1. rhombohedral NbMo6 (space group R-3), (10-10) surface, t_film = 3.4 Å: r²SCAN calculated band gap 0.00 eV
2. monoclinic Pd3Te2Se2 (space group Cm): r2SCAN+D3(BJ) calculated band gap 0.00 eV
3. tetragonal Zr2N2O (space group I4/mmm): HISS calculated band gap 3.34 eV
4. monoclinic La2AlSi (space group P21/m), (010) surface, t_film = 12.2 Å: r2SCAN+SOC calculated band gap 0.00 eV
5. In2SnO5 (space group Cmcm), (001) surface, 15.7 Å film: HSE calculated band gap 2.92 eV
6. CdSiSb2, (110) film, about 9 Å thick (on the ordered crystal's own axes), with P for the outermost Sb: HSE calculated band gap 0.97 eV
7. PdCu8 (space group I4/mmm), (100) surface, 11.5 Å film: GGA-PBEsol calculated band gap 0.00 eV
8. monoclinic BaSiSe3 (space group C2/m), (001) surface, t_film = 16.0 Å: r²SCAN calculated band gap 2.69 eV